Task: estimate the harmonic transition-state theory on rev-vdW-DF2 result for protonation of adsorbed acac by N2H4* to form Hacac* and NH2NH* on Ru(10-15) (Hacac: acetylacetone (enol), acac: acetylacetonate) (remark: this method missed its lab check on barriers).
Answer: 200 °C forward rate constant per site at unit coverages, log10(k/s⁻¹) 7.9, 300 °C forward rate constant per site at unit coverages, log10(k/s⁻¹) 8.7, 400 °C forward rate constant per site at unit coverages, log10(k/s⁻¹) 9.4 and common logarithm of the rate constant of the back reaction in s⁻¹ per site, at 300 °C and unit coverages 10.0

Q: What does harmonic transition-state theory on optB88-vdW//rev-vdW-DF2 give for the reaction Mo(EtCp)2* → Mo(cyclo[C(CH2CH2)CHCHCHCH])(EtCp)* + H* on Mo(110) (remark: the same calculation in rev-vdW-DF2 missed its lab check on barriers)?
A: The log10 kf(200 °C) in s⁻¹ is 5.4, the log10 kf(300 °C) in s⁻¹ is 6.7, the log10 kf(400 °C) in s⁻¹ is 7.5 and the common logarithm of the rate constant of the back reaction in s⁻¹ per site, at 300 °C and unit coverages is 3.9.